## CuPSe (space group Pnma)
rev-vdW-DF2 results
remark: doubtful: it includes the strain energy of another functional's geometry
formation energy: -0.12 eV atom⁻¹

## CdZn3Se4 (space group I-42m)
hybrid DFT (HSE06) results
formation energy: -0.83 eV atom⁻¹

## Ni3P (space group Cmcm)
hybrid DFT (HSE06) results
remark: doubtful: it includes the strain energy of another functional's geometry
formation energy: -0.46 eV atom⁻¹
measured: Ni3P (I-4): formation enthalpy = -220 kJ/mol, or -0.57 eV/atom

## Ba4S3O (space group P-43m)
MACE-MPA-0 (machine-learned potential) results
formation energy: -1.97 eV atom⁻¹

## Sr3PSb (space group Pmmn)
hybrid DFT (HSE06) results
formation energy: -1.17 eV atom⁻¹

## ordered Mg2Si0.5Ge0.5O4 (space group P3m1)
hybrid DFT (HSE06) results
formation energy: -2.61 eV atom⁻¹

## Ni10PbSiAs2 (space group I4/mmm)
DFT (r2SCAN) results
formation energy: -0.16 eV atom⁻¹

## Y6NiSiGe (space group P-6)
LAK results
remark: doubtful: it includes the strain energy of another functional's geometry
formation energy: -0.42 eV atom⁻¹